Simulation summary

HISS predicts that monoclinic In3Ga2P2As3 (010) (Cm, no. 8) (6.2 Å film) has a calculated band gap of 1.2 eV.
r2SCAN meta-GGA predicts that a Sn-for-In substitution (Sn_In) in rhombohedral La3Ir8In (R3m, no. 160) (1 in 4) has a lattice parameter along the a axis of 5.431 Å, a c-axis length of 26.37 Å, a ⟨d_NN⟩ (dopant site, 16-fold coordination) of 3.228 Å and a change in cell volume per atom of 0.337 %.
r2SCAN meta-GGA predicts that orthorhombic Mg5CdGa2 (Amm2, no. 38) has a DOS within ~0.4 eV of E_F of 0.292 states/eV per atom.
r2SCAN meta-GGA gives a Cs-for-Fr substitution (Cs_Fr) in cubic Fr2AgAsBr6 (Fm-3m, no. 225) (1 in 8) a calculated width of the largest electronic gap close to E_F of 1.026 eV and a calculated HOMO-LUMO gap of 1.026 eV.
rVV10 predicts that VSn2S2Se4 (Cm) has a magnetic moment of 0.1 μB/atom.
HSE06 hybrid DFT predicts that perovskite LaYO3 has a calculated band gap of 6.3 eV.
r2SCAN meta-GGA predicts that tetragonal Ni3ZnAl2 (110) (P4/mmm, no. 123) (8.1 Å film) has an electron work function of 4.8 eV.
HSE06 hybrid DFT gives Ag3SiF7 (Cm) (remark: doubtful) a calculated width of the largest electronic gap close to E_F of 2.861 eV.